First-principles data

Within r2SCAN, an O atom (bonded to 3 Ga; 2.30 Å from the defect) at an O vacancy with one H 2.0 Å away (charge -1; as H on metal; the missing O was bonded to 1 In and 2 Ga; the metals nearest to the vacant site are Ga at 1.5 Å, In at 1.6 Å, Ga at 2.3 Å, Ga at 3.3 Å and Zn at 3.6 Å) in amorphous InGaZnO_x (In/Ga/Zn molar ratio 1/4/1) (remark: not checked against measurements; a learned potential made the glass; metals trap two of the electrons, and in HSE06 such forms are almost never as stable as charge +1; without the cell's charged background, about 0.2 eV higher per unit of positive charge; with the core hole its sign may differ) is found to have an initial-state O 1s binding-energy shift (relative to its element's mean in the defect-free film) of 0.66 eV and an initial-state O 1s binding-energy shift (relative to the same atom without the defect) of -0.29 eV.

Within r2SCAN, an O atom (bonded to 2 Ga and 2 Zn; 2.72 Å from the defect) at an O vacancy holding one H (charge -1; as H on metal; the missing O was bonded to 2 Ga and 1 Zn; nearest metals Ga at 1.4 Å, Ga at 2.1 Å, Zn at 2.6 Å, Ga at 2.9 Å and Ga at 3.1 Å) in amorphous InGaZnO_x (In/Ga/Zn molar ratio 1/2/1) (remark: not checked against measurements; a learned potential made the glass; it may ionize in a larger cell; metals trap two of the electrons, and in HSE06 such forms are almost never as stable as charge +1; without the cell's charged background, about 0.2 eV higher per unit of positive charge; with the core hole its sign may differ) is found to have an initial-state O 1s binding-energy shift (relative to its element's mean in the defect-free film) of 0.24 eV and an initial-state O 1s binding-energy shift (relative to the same atom without the defect) of -0.09 eV.

An O atom (bonded to 2 Ga and 1 Zn; 2.79 Å from the defect) at interstitial H (charge -1; as H on metal; nearest metals Ga at 1.6 Å, Zn at 2.1 Å, Zn at 2.8 Å, Ga at 2.9 Å and Zn at 3.5 Å) in amorphous GaZnO_x (Ga/Zn = 2/1) was studied in r2SCAN (remark: not checked against measurements; a learned potential made the glass; usually not the lowest form at this charge; includes a lasting rearrangement of the glass; without the cell's charged background, about 0.2 eV higher per unit of positive charge; with the core hole its sign may differ), where its initial-state O 1s binding-energy shift (relative to its element's mean in the defect-free film) equals -0.53 eV and its initial-state O 1s binding-energy shift (relative to the same atom without the defect) equals -0.05 eV.

An O atom (bonded to 2 Ga and 1 Zn; 3.21 Å from the defect) (the lower in shift of 2 such) at an O vacancy holding one H (charge -1; as H on metal; the missing O was bonded to 3 Ga; nearest metals Ga at 1.6 Å, Ga at 1.7 Å, Ga at 2.1 Å, Ga at 3.2 Å and Ga at 3.6 Å) in amorphous Ga-Zn oxide (Ga:Zn = 5:1) was studied in r2SCAN (remark: not checked against measurements; a learned potential made the glass; metals trap two of the electrons; without the cell's charged background, about 0.2 eV higher per unit of positive charge; with the core hole its sign may differ), where its initial-state O 1s binding-energy shift (relative to its element's mean in the defect-free film) equals -0.63 eV and its initial-state O 1s binding-energy shift (relative to the same atom without the defect) equals 0.04 eV.

An O atom (of a hydroxyl; neighbours Ga at 1.96 Å (which has 5 O), Ga at 1.98 Å (3 O), In at 2.42 Å (5 O); H at 1.019 Å; 1.02 Å from the defect) at interstitial H (charge -1; as a hydroxyl; nearest metals Ga at 2.3 Å, In at 2.5 Å, Ga at 2.5 Å, In at 2.6 Å and In at 2.9 Å) in amorphous InGaZnO_x (In/Ga/Zn molar ratio 3/2/1) was studied in r2SCAN (remark: not checked against measurements; a learned potential made the glass; metals trap two of the electrons, and in HSE06 such forms are almost never as stable as charge +1; includes a lasting rearrangement of the glass; without the cell's charged background, about 0.2 eV higher per unit of positive charge; with the core hole its sign may differ), where its initial-state O 1s binding-energy shift (relative to its element's mean in the defect-free film) equals 0.79 eV and its initial-state O 1s binding-energy shift (relative to the same atom without the defect) equals 1.21 eV.

Within r2SCAN, an O atom (bonded to 2 In and 2 Zn; 3.05 Å from the defect) at an O vacancy with one H 2.8 Å away (charge -1; as H on metal; the missing O was bonded to 2 Ga and 2 Zn; the metals nearest to the vacant site are Ga at 1.5 Å, Ga at 1.6 Å, Zn at 2.5 Å, Zn at 2.8 Å and Ga at 3.6 Å) in underdense amorphous InGaZnO4 of density 5.24 g/cm³ (remark: not checked against measurements; a learned potential made the glass; metals trap two of the electrons, and in HSE06 such forms are almost never as stable as charge +1; without the cell's charged background, about 0.2 eV higher per unit of positive charge; with the core hole its sign may differ) is found to have an initial-state O 1s binding-energy shift (relative to its element's mean in the defect-free film) of -0.21 eV and an initial-state O 1s binding-energy shift (relative to the same atom without the defect) of -0.06 eV.

An O atom (bonded to 1 In and 2 Ga; 3.21 Å from the defect) at an O vacancy (charge +2; the missing O was bonded to 2 Ga and 1 Zn; nearest metals Ga at 2.0 Å, Zn at 2.1 Å, Zn at 2.7 Å, Ga at 3.2 Å and Ga at 3.2 Å) in amorphous InGaZnO_x (In/Ga/Zn molar ratio 2/3/1) was studied in r2SCAN (remark: not checked against measurements; a learned potential made the glass; includes a lasting rearrangement of the glass; without the cell's charged background, about 0.2 eV higher per unit of positive charge; with the core hole its sign may differ), where its initial-state O 1s binding-energy shift (relative to its element's mean in the defect-free film) equals 0.44 eV and its initial-state O 1s binding-energy shift (relative to the same atom without the defect) equals 0.24 eV.

Within r2SCAN, an O atom (bonded to 3 In and 1 Zn; 2.27 Å from the defect) at interstitial H (charge +1; as a hydroxyl; nearest metals Zn at 2.4 Å, In at 2.6 Å, Zn at 2.8 Å, In at 2.9 Å and In at 2.9 Å) in amorphous In-Zn oxide (In:Zn = 2:1) (remark: not checked against measurements; a learned potential made the glass; without the cell's charged background, about 0.2 eV higher per unit of positive charge; with the core hole its sign may differ) is found to have an initial-state O 1s binding-energy shift (relative to its element's mean in the defect-free film) of -0.07 eV and an initial-state O 1s binding-energy shift (relative to the same atom without the defect) of 0.16 eV.